{"formula": "the gas-phase reaction Hf(N(CH3)2)3Cp + SiH3OH → Hf(N(CH3)2)3(OSiH3) + CpH", "case": "second reactant: a molecular model of a lone silanol, in its smallest model; surface modeled: silica", "xc": "transition-state theory with Eckart tunneling on r2SCAN-D4//ωB97X-D3(BJ)", "remark": "not checked against measurements", "log10(k∞/cm³ molecule⁻¹ s⁻¹) at 100 °C": -19.2, "log10(k∞/cm³ molecule⁻¹ s⁻¹) at 200 °C": -18.4, "log10(k∞/cm³ molecule⁻¹ s⁻¹) at 300 °C": -17.9, "log10(k∞/cm³ molecule⁻¹ s⁻¹) at 400 °C": -17.5}
{"formula": "cluster of 2 Sn atoms on Ru(0001)", "case": "putative global minimum, unreacted with the surface", "xc": "PBEsol", "remark": "the same calculation in r2SCAN+rVV10 missed its lab check", "binding energy per atom relative to isolated adatoms (positive = bound) [eV]": 0.09, "E_(N−1) + E1 − EN (adsorbed clusters and isolated adatom) [eV]": 0.18}
{"formula": "Al3Zr4", "sg": "P6/mmm", "case": "Al vacancy defect (VAl)", "xc": "r2SCAN + defect scattering theory", "remark": "not checked against measurements", "orientationally averaged specific residual resistivity (dilute limit) [μΩ cm per at.%]": 17.0, "a-axis residual resistivity per atomic percent in the dilute limit [μΩ cm per at.%]": 23.5, "specific residual resistivity along the c axis (dilute limit) [μΩ cm per at.%]": 4.09}
{"formula": "Al substituting for Hf paired with an O vacancy at the 180° domain wall on (010) in polar orthorhombic (Pca2₁) HfO2", "case": "with the tetragonal pattern reversed and the polar layers in register, which is locally Pbca, charge +1, defect at (0, 0, 0) and (0.25, -0.25, 0.25) of the non-polar parent's cell, 3-fold O site, one defect per 53 Å² of wall, wall moving with oxygen staying in its cation tetrahedron", "xc": "LDA on r2SCAN+rVV10 geometries", "remark": "not checked against measurements; the top may be too high, as the path runs back on itself; uncorrected for its images' field, which can attract the wall", "activation energy of the single wall step that crosses the defect, taken in the easier direction [eV]": 1.064, "energy barrier for the domain wall to step through the defect in the harder direction [eV]": 1.299, "highest overall energy barrier for domain-wall motion past the defect in the easier direction [eV]": 1.975, "maximum cumulative energy rise as the domain wall passes the defect, harder direction [eV]": 2.241}
{"formula": "Ga interstitial in a-SiBCN with 8% H", "case": "q = +1, EF = Eg/2 above the VBM, average of the lowest-energy sites of all cells", "xc": "r2SCAN+rVV10 on r2SCAN geometries", "remark": "not checked against measurements; the glass is a bond-switching model; the guest binds to a flaw of the glass in some cells; the glass settled further in some cells", "dissolution energy relative to bulk Ga [eV]": 0.06, "solution energy (atomic Ga reference) [eV]": -2.98}
{"formula": "Ge-doped GaN (P63mc, 1.39% of Ga sites substituted, 6.1×10²⁰ cm⁻³)", "case": "periodic dopants in the neutral charge state, lattice vectors of the r2SCAN-relaxed undoped host", "xc": "r2SCAN", "remark": "not checked against measurements", "mean stress-free linear lattice strain [%]": 0.088, "stress-free strain along c [%]": 0.145, "eigenstrain perpendicular to the c axis [%]": 0.060, "lattice strain Δa/a0 normalised by the number of dopant atoms per unit volume [Å³]": 1.45, "calculated band gap change due to dopant-induced lattice strain alone [eV]": -0.021}
{"formula": "non-crystalline In–Ga–Zn oxide with [In]:[Ga]:[Zn] = 1:1:2", "case": "Ga atom (neighbours O at 1.83, 1.85 and 1.88 Å; nearest metal Ga at 2.97 Å; 1.94 Å from the defect) with the most spin in its sphere at an O vacancy (charge +1; the missing O was bonded to 1 Ga and 2 Zn; nearest metals Ga at 1.9 Å, Zn at 2.1 Å, Zn at 2.5 Å, Zn at 3.2 Å and Ga at 3.3 Å)", "xc": "LAK on r2SCAN geometries", "remark": "a learned potential made the glass; this form is never the stable one in HSE06", "integrated s spin density within the atom's PAW sphere [electrons]": 0.099, "on-site p spin magnetisation within the PAW radius [electrons]": 0.101, "l = 2 spin population in the atom's PAW augmentation sphere [electrons]": 0.003}
{"formula": "gaseous Co(EtCp)", "case": "name: (ethylcyclopentadienyl)cobalt", "xc": "binary-encounter-Bethe (BEB) theory on Hartree-Fock orbitals with an ωB97M-V threshold", "remark": "not checked against measurements; Hartree-Fock's electronic state may differ from DFT's", "k_ion (Maxwellian electrons, kBT = 2 eV) [m³/s]": 1.5e-15, "k_ion (Maxwellian electrons, kBT = 3 eV) [m³/s]": 7.1e-15, "k_ion (Maxwellian electrons, kBT = 5 eV) [m³/s]": 3.2e-14, "k_ion (Maxwellian electrons, kBT = 10 eV) [m³/s]": 1.4e-13}
{"formula": "cubic diamond (C)", "case": "interstitial H (H_i), charge 0, spin 1/2, about D3d symmetry, nucleus: C with 1 H at 1.13 Å and 3 C at 1.48 to 1.49 Å, with the most spin, mean of 2 alike", "xc": "HSE06", "¹³C isotropic hyperfine parameter a_iso [MHz]": 129, "¹³C anisotropic hyperfine parameter b (A∥ = a + 2b) [MHz]": 52.0, "N↑ − N↓ in the atom's Voronoi cell [electrons]": 0.340, "PAW-sphere s spin population of the atom [electrons]": 0.026, "spin-up minus spin-down p occupation in the atom's PAW sphere [electrons]": 0.279}
{"formula": "HfSiO4", "sg": "I41/amd", "case": "hafnium–oxygen divacancy (VHf–VO), charge -3, spin 1/2, about Cs symmetry, nucleus: Hf with 7 O at 1.97 to 2.28 Å, 3.11 Å from the atom with the most spin", "xc": "PBEsol on HSE06 geometries", "N↑ − N↓ in the atom's Voronoi cell [electrons]": 0.051}
{"formula": "amorphous HfO2 surface with an OH density of 6.7 nm⁻²", "case": "reaction Hf(NMe2)4 → HfC8H24N4(H)* (in which the surface's O-H bond parts, with what it took from the surface in brackets; Hf(NMe2)4 = tetrakis(dimethylamido)hafnium) at a full inhibitor layer of ethanethiol (bound by EtSH + OH* → C2H5S* + H2O; 3.3 per nm²), cell footprint 1.19 nm², gas pressure set to 10 Pa", "xc": "transition-state theory on optB88-vdW//r2SCAN+rVV10", "remark": "not checked against measurements; an unconfirmed saddle; one patch of a glass that a learned potential made; with estimated vibrations", "log10 of the rate constant of the reverse reaction in s⁻¹ at 250 °C": 8.9, "log10 of the forward turnover frequency in s⁻¹ at 250 °C, neglecting the reverse reaction": 2.0}
{"formula": "zinc-blende GaSb", "case": "As on the Ga site (AsGa)", "xc": "r2SCAN+rVV10 with HSE06 band edges", "remark": "an unsure finite-size correction; unreliable, as a larger cell changes the relaxation energy greatly", "mean energy of the phonons coupled to electron capture by a center of charge +1 [meV]": 19}
{"formula": "gas-phase dissociative electron attachment e⁻ + MoMeCl3 → MoMeCl2 + Cl⁻", "xc": "B2GP-PLYP-D3(BJ)//ωB97X-D3(BJ)", "remark": "not checked against measurements", "reaction threshold energy from thermochemistry at 0 K [eV]": 0.33}
{"formula": "clean α-Al2O3(0001)", "case": "Si atom (in SiH3; bonded to 3 H, and to O of the surface) of reacted SiH4 (split into SiH3 (on Al and O) and H (on Al)), coverage = 0.73/nm2", "xc": "r2SCAN ΔSCF on r2SCAN+rVV10 geometries", "remark": "its lab check passed, but had no case like this; other products may be lower", "Si 2p3/2 binding energy (referenced to the vacuum level of the adsorbate-free surface, calibrated to one measured line) [eV]": 107.08}
{"formula": "aqueous ligand substitution [VO2(OH)2]⁻ + HF → [VO2F(OH)]⁻ + H2O", "xc": "ωB97M-V/SMD//B3LYP-D4 with 12 explicit outer waters", "remark": "not checked against measurements, and ωB97M-V/SMD's mean absolute error on binding constants is 1.8 log units", "common logarithm of the reaction equilibrium constant at 25 °C": 4.2, "standard Gibbs energy of reaction (ΔrG°) at 25 °C [kJ mol⁻¹]": -24.1}
{"formula": "unimolecular decomposition SbFBr⁻ → Br + SbF⁻ in vacuum", "xc": "ωB97M-V//ωB97X-D3(BJ)", "remark": "not checked against measurements; a ground state's spin is unsure", "energy change on dissociation at 0 K [eV]": 3.13}
{"formula": "SiN(ads) on Mo(110)", "xc": "r2SCAN+rVV10//rev-vdW-DF2", "remark": "the same calculation in rev-vdW-DF2 missed its lab check", "formation energy referenced to gas-phase NH3, SiH4 and H2 [eV]": -1.61}
{"formula": "silicon (100)-(2×1) surface with one NH2 group and one hydrogen atom per dimer and the groups lined up on one side of the row", "case": "band of the wag of NH2 bonded to Si (mixed with the Si-N stretch of NH2 bonded to Si; the lower in wavenumber of 2 such; one mode per cell) at the reacting site after the step N-H* + MoO2Cl2 → N-MoO2Cl* + HCl, cell area 1.2 nm²", "xc": "r2SCAN+rVV10", "remark": "the product may have lower forms", "weight of the assigned motion in the band [%]": 65}
{"formula": "O-covered TiN(100) at a coverage of 11.2 O atoms/nm², starting from the clean surface", "case": "removal of one surface atom as NO(g), 0.71 nm² surface cell", "xc": "r2SCAN+rVV10", "remark": "not checked against measurements; a rebuilt layer, which a real surface needn't reach; an upper bound; the slab may be too thin", "ΔE_removal at the most favorable site found, with any ligands drawn from the surface [eV]": 5.98}
{"formula": "InP", "sg": "F-43m", "case": "under uniaxial tension along [100], all other stress components relaxed", "xc": "r2SCAN", "energy relative to the unstrained structure at 30% tensile strain [meV/atom]": 468.7, "energy relative to the unstrained structure at 32.5% tensile strain [meV/atom]": 539.0, "energy relative to the unstrained structure at 35% tensile strain [meV/atom]": 609.9, "energy relative to the unstrained structure at 37.5% tensile strain [meV/atom]": 679.4, "energy relative to the unstrained structure at 40% tensile strain [meV/atom]": 744.8}
{"formula": "the reaction AlBr2I* → AlBr2* + I* on Al-terminated γ-TiAl(110)", "xc": "harmonic transition-state theory on optB88-vdW//rev-vdW-DF2", "remark": "the same calculation in rev-vdW-DF2 missed its lab check on barriers; the saddle is mainly another motion than the bond's breaking", "log10 kf(200 °C) in s⁻¹": 11.6, "log10 kf(300 °C) in s⁻¹": 11.8, "log10 kf(400 °C) in s⁻¹": 11.8, "log10 of the site-normalized backward rate constant in s⁻¹ at unit coverages, 300 °C": 11.2, "common logarithm of the reaction probability per molecule striking the surface from the gas at 300 °C": 0.0}
{"formula": "elementary step CHC(CF3)O* + * → CC(CF3)O* + H* on Rh(211)", "xc": "harmonic transition-state theory on r2SCAN+rVV10//rev-vdW-DF2", "remark": "the same calculation in rev-vdW-DF2 missed its lab check on barriers; the slab's lower magnetic state isn't used", "log10 kf(200 °C) in s⁻¹": 13.0, "log10 kf(300 °C) in s⁻¹": 13.1, "log10 kf(400 °C) in s⁻¹": 13.1, "log10 of the site-normalized backward rate constant in s⁻¹ at unit coverages, 300 °C": 5.3}
{"formula": "gaseous RuH2(CO)3⁻", "case": "doublet, anion of: tricarbonyldihydridoruthenium", "xc": "ωB97X-D3(BJ)", "highest Hirshfeld-partitioned spin population at a single H center": 0.04, "lowest Hirshfeld ligand spin population ρs(CO)": 0.10, "maximum Hirshfeld spin population on a single CO ligand": 0.23}
{"formula": "wurtzite Al0.75Sc0.25N containing 16.7 at.% yttrium relative to total cations", "case": "(0001) film, εxx = εyy = -1%, single SQS cell (Al28Sc12Y8N48)", "xc": "LDA", "remark": "the same calculation in r2SCAN+rVV10 missed its lab check", "ε∞ perpendicular to c": 5.68, "high-frequency dielectric constant parallel to the c axis": 5.89}